First-principles data

D023-vanadium trialuminide by r²SCAN => unscreened plasma energy of free electrons 3.27 eV, least unscreened plasma energy over polarisations 2.46 eV, lowest plasmon 17.36 eV, sunlight absorbed by an opaque piece 46 %, daylight through a 10 nm film 19 %, width of hyperbolic range 0.00 eV
V2Ti2C3 (C2/m, monoclinic) by r²SCAN => unscreened plasma energy of free electrons 3.18 eV, least unscreened plasma energy over polarisations 2.76 eV, lowest plasmon 12.73 eV, sunlight absorbed by an opaque piece 45 %, daylight through a 10 nm film 26 %, width of hyperbolic range 0.00 eV
Ga2ZnRh (Cmcm, orthorhombic) by r²SCAN => unscreened plasma energy of free electrons 5.61 eV, least unscreened plasma energy over polarisations 4.08 eV, lowest plasmon 16.23 eV, plasmonic quality −ε1/ε2 at 633 nm 0.13, sunlight absorbed by an opaque piece 42 %, daylight through a 10 nm film 30 %
Ta3LiB8 (P6/mmm, hexagonal) by r²SCAN => unscreened plasma energy of free electrons 5.72 eV, least unscreened plasma energy over polarisations 2.39 eV, lowest plasmon 23.33 eV, plasmonic quality −ε1/ε2 at 633 nm 0.12, sunlight absorbed by an opaque piece 37 %, daylight through a 10 nm film 26 %